First-principles data

CH3O adsorbed on Ru(10-15) precovered with 2.4 Me-amd per nm², 1.69 nm² cell, Me-amd: N,N'-dimethylacetamidinate by optB88-vdW//rev-vdW-DF2 (remark: the same calculation in rev-vdW-DF2 missed its lab check on clean surfaces; the clean surface's cell may differ in width) -> ΔΔE_ads vs. clean surface (positive = weaker binding) 0.66 eV